Q: What does r2SCAN+rVV10 give for C$_{20}$H$_{24}$CuN$_{2}$O$_{4}$ (No. 2)?
A: The hole effective mass along [110] is 2.0 m0.

Task: estimate the r2SCAN meta-GGA result for Cu1 Mg1 O8 Se2 (No. 14).
Answer: valence-band hole effective mass at an angle of 5° to a 3.9 m0, hole eff. mass (b direction) 5.0 m0 and effective mass of holes at 5° to the ab-plane normal 11 m0

Q: What does r2SCAN meta-GGA give for potassium fluoride (KF$_{3}$) (No. 19)?
A: The hole eff. mass (b direction) is 13 m0, the hole effective mass along the a axis is 17 m0 and the c-axis hole mass m$_{h}$,c is 26 m0.

Task: estimate the r2SCAN+rVV10 result for lithium indium neptunium chloride (LiIn$_{2}$NpCl$_{6}$) (No. 12).
Answer: m$_{h}$ at 19° to the (100) plane normal 29 m0

Task: estimate the r2SCAN meta-GGA result for praseodymium magnesium platinum oxide (Pr$_{2}$MgPtO$_{6}$) (No. 14).
Answer: hole eff. mass (b direction) 2.0 m0, m$_{h}$ at 17° to the (100) plane normal 2.2 m0 and hole mass 17° off the c-axis 2.4 m0

Task: estimate the r2SCAN meta-GGA result for Cs2 F6 Te1 (No. 164).
Answer: hole effective mass m$_{h}$* in the (001) plane 9.5 m0

Q: What does r2SCAN meta-GGA give for Ag1 Hf2 O8 Te1 (No. 65)?
A: The c-axis hole mass m$_{h}$,c is 0.62 m0, the hole eff. mass (b direction) is 1.4 m0 and the hole effective mass along the a axis is 35 m0.

Task: estimate the r2SCAN meta-GGA result for RbBeScO3 (P21/m).
Answer: hole eff. mass (b direction) 1.6 m0, hole eff. mass (8° from [101]) 2.4 m0 and hole eff. mass (8° from [10$\bar{1}$]) 8.9 m0

Q: What does r2SCAN+rVV10 give for Ba2 Ge1 K4 P4 (No. 9)?
A: The hole eff. mass (20° from [101]) is 1.7 m0, the hole eff. mass (5° from [10$\bar{1}$]) is 4.2 m0 and the hole eff. mass (b direction) is 4.6 m0.

Task: estimate the r2SCAN meta-GGA result for lithium bismuth sulfide (LiBi$_{3}$S$_{5}$) (No. 12).
Answer: effective mass of holes at 12° to the ab-plane normal 0.55 m0, hole eff. mass (b direction) 0.92 m0 and valence-band hole effective mass at an angle of 12° to a 1.4 m0

Q: What does r2SCAN+rVV10 give for FeIn2Te3Se (P1)?
A: The valence-band hole effective mass at an angle of 5° to a is 1.4 m0, the hole eff. mass (21° from [10$\bar{1}$]) is 6.8 m0 and the hole effective mass m$_{h}$* at 4° from the b* axis is 32 m0.

Task: estimate the r2SCAN+rVV10 result for Ag1 La1 Se2 Sr1 Te1 (No. 63).
Answer: hole effective mass along the a axis 0.27 m0, c-axis hole mass m$_{h}$,c 1.3 m0 and hole eff. mass (b direction) 50 m0

Q: What does r2SCAN meta-GGA give for Ba3 H6 In2 O18 P6 (No. 148)?
A: The hole effective mass m$_{h}$* in the (001) plane is 5.0 m0 and the c-axis hole mass m$_{h}$,c is 3.5 m0.

Q: What does r2SCAN+U give for Mg3 O24 P6 Ti4 (No. 2)?
A: The valence-band hole effective mass at an angle of 2° to a is 18 m0.

Q: What does r2SCAN+U give for titanium(III) phosphate (No. 62)?
A: The hole eff. mass (b direction) is 2.9 m0 and the c-axis hole mass m$_{h}$,c is 42 m0.

Task: estimate the r2SCAN+U result for potassium cobalt titanium oxide (KCoTiO$_{4}$) (No. 82).
Answer: hole effective mass m$_{h}$* in the (001) plane 1.8 m0

Task: estimate the r2SCAN meta-GGA result for calcium magnesium tin fluoride (CaMgSnF$_{6}$) (No. 149).
Answer: hole effective mass m$_{h}$* in the (001) plane 2.1 m0 and c-axis hole mass m$_{h}$,c 1.7 m0

Task: estimate the r2SCAN meta-GGA result for Li2CuO2F (C2/m).
Answer: hole effective mass along the a axis 1.5 m0 and hole eff. mass (b direction) 2.2 m0

Task: estimate the r2SCAN meta-GGA result for BaCuO2 (Cmcm).
Answer: c-axis hole mass m$_{h}$,c 6.2 m0 and hole effective mass along the a axis 12 m0

Task: estimate the r2SCAN+rVV10 result for C$_{19}$H$_{18}$FNO (No. 4).
Answer: valence-band hole effective mass at an angle of 2° to a 23 m0 and hole eff. mass (b direction) 27 m0

Task: estimate the r2SCAN+rVV10 result for P1 S5 Tl1 Zr1 (No. 2).
Answer: hole eff. mass (21° from [1$\bar{1}$$\bar{1}$]) 0.94 m0, hole eff. mass (15° from [111]) 2.7 m0 and hole eff. mass (13° from [01$\bar{1}$]) 6.3 m0

Task: estimate the r2SCAN+rVV10 result for C$_{3}$H$_{10}$Cl$_{2}$N$_{2}$O$_{4}$ (No. 2).
Answer: hole eff. mass (9° from [110]) 5.2 m0, effective mass of holes at 15° to the ab-plane normal 8.3 m0 and hole eff. mass (15° from [1$\bar{1}$0]) 18 m0

Q: What does r2SCAN+rVV10 give for C$_{18}$H$_{20}$N$_{4}$NiO$_{6}$ (No. 2)?
A: The hole effective mass along [110] is 1.1 m0 and the effective mass of holes at 12° to the ab-plane normal is 15 m0.

Task: estimate the r2SCAN+rVV10 result for C$_{5}$H$_{7}$N$_{3}$O$_{2}$S (No. 14).
Answer: effective mass of holes at 12° to the ab-plane normal 4.8 m0, hole eff. mass (b direction) 7.4 m0 and valence-band hole effective mass at an angle of 12° to a 7.5 m0